GGA-PBEsol predicts that TiMoN2 (space group Cc) has a heat of formation of -1.20 eV/atom.
PBEsol+D3 gives Ga3As2Sb (space group I-4m2) a heat of formation of -0.22 eV/atom.
PET-MAD-S 1.6 (machine-learned potential) gives GeSn2N4 (space group P21/m) a heat of formation of 0.11 eV/atom.
r2SCAN+D3(BJ) predicts that Ga<sub>2</sub>AsBi (space group P3m1) (remark: doubtful: it includes the strain energy of another functional's geometry) has a heat of formation of -0.13 eV/atom.
PBE+U gives K<sub>3</sub>BiMn<sub>2</sub>O<sub>6</sub> (space group Fddd) a heat of formation of -1.72 eV/atom.
PET-MAD-S 1.6 (machine-learned potential) predicts that Mg<sub>6</sub>SSe<sub>5</sub> (space group P3m1) has a heat of formation of -1.50 eV/atom.
GGA-PBEsol predicts that HfO<sub>2</sub> (space group P3<sub>1</sub>21) (remark: doubtful: it includes the strain energy of another functional's geometry) has a heat of formation of -3.31 eV/atom. In the lab, HfO2 (phase not stated) shows a formation enthalpy of -1113.7 kJ/mol.
GGA-PBE gives CdTe (space group P63/mmc) a heat of formation of -0.25 eV/atom. Experiment gives CdTe (zincblende, F-43m) a formation enthalpy of -22.1 kcal/mol, or -0.479 eV/atom.
r2SCAN+rVV10 gives inverse spinel Cd<sub>2</sub>SnO<sub>4</sub> (space group Imma) (remark: doubtful: it includes the strain energy of another functional's geometry) a heat of formation of -1.60 eV/atom.
PET-MAD-S 1.6 (machine-learned potential) predicts that In<sub>4</sub>CN<sub>3</sub> (space group Pm-3m) has a heat of formation of 0.42 eV/atom.
GGA-PBE gives MoCo3Ge4 (space group R3) (remark: doubtful: it includes the strain energy of another functional's geometry) a heat of formation of 0.03 eV/atom.
PBE+U predicts that CaNiVO4 (space group Pmmn) has a heat of formation of -2.41 eV/atom.
PBE+D3(BJ) predicts that InTaCl<sub>8</sub> (space group P2) has a heat of formation of -1.30 eV/atom.
RPBE gives InB<sub>3</sub>N<sub>4</sub> (space group P3m1) (remark: doubtful: it includes the strain energy of another functional's geometry) a heat of formation of -0.25 eV/atom.
AM05 gives Fe2Ge (space group P63/mmc) (remark: doubtful: it includes the strain energy of another functional's geometry) a heat of formation of -0.12 eV/atom.
GGA-PBEsol predicts that RuFe<sub>6</sub> (space group C2/m) has a heat of formation of 0.08 eV/atom.